Computed values

Formula, Symmetry, Case, Method, Remark, Result
Gd3HfO, "P-4m2, #115", -, GGA-PBEsol, -, enthalpy of formation -1.11 eV/atom
K2MgCdAs2, "P-4m2, #115", -, HSE, -, calculated band gap 1.29 eV
CdSn2O5, Cmcm, -, HSE, -, calculated smallest direct gap 2.322 eV
trigonal BaSi2, P-3m1, -1.2% uniaxial strain along [0001], WC, -, average DOS within approximately ±0.2 eV of the Fermi level 0.387 states/eV per atom; average band velocity magnitude at E_F 5.819 10⁵ m/s; E(ε) − E(0) 0.603 meV atom⁻¹; applied uniaxial stress (σ > 0 for tension) -0.727 GPa
Cs3Rb5Te4, "Pm, #6", -, LDA, -, calculated smallest direct gap 1.441 eV
Cd3SSeTe, "Imm2, #44", -, r²SCAN, -, ρ_calc 5.382 g cm⁻³; average nearest-neighbor distance 2.645 Å; lattice parameter a 4.394 Å; b-axis length 4.395 Å; c-axis lattice parameter 18.40 Å; avg. NN distance at the Cd site (4 neighbors) 2.683 Å
cubic magnesium dioxide, -, -, PET-OMAD-S (machine-learned potential), -, arithmetic mean of the Voigt and Reuss shear moduli 84.25 GPa; modulus of elasticity (Hill average) 208.2 GPa; elastic stiffness constant C11 241.4 GPa; elastic stiffness constant C12 76.34 GPa; elastic stiffness constant C44 85.42 GPa; ν_H 0.236
Ir2NiCuAl4, "Cmmm, #65", -, HSE, -, calculated band gap 0.00 eV
ilmenite-type MgGeO3, R-3, -3% uniaxial strain along [0001], WC, -, E(ε) − E(0) 7.001 meV atom⁻¹; applied uniaxial stress (σ > 0 for tension) -7.471 GPa
TaNbCo2Si2, "P-4m2, #115", -0.75% (001) biaxial strain, r²SCAN, -, lowest optical-branch frequency at the BZ center (negative for an imaginary mode) 149.6 1/cm; direction-averaged optical dielectric constant 19.09; isotropically averaged refractive index n(λ → ∞) 4.369
C2HgN2S2, C2/m, at 2 GPa, HSE06+D3, -, first-shell Hg bond distance (max.) 2.661 Å; relative change in volume ΔV/V_0 -11.61 %
ScAl3N4, P3m1, -1% biaxial strain in the (0001) plane, r²SCAN, without LO-TO splitting, highest optical phonon frequency at Γ 835 1/cm
HfTi3Si2C6, P3m1, -, r²SCAN, -, m_e* 0.74 m_e
Rb3YBr6, "R-3, #148", -, HSE, -, calculated band gap 5.63 eV
TiTaNbC3, "P-3m1, #164", -, r²SCAN+rVV10, -, volume 10.8 A^3/atom
Cd4ZnSeTe4, I-4m2, -, PBEsol+D3(BJ), -, m_e* 0.06 m_e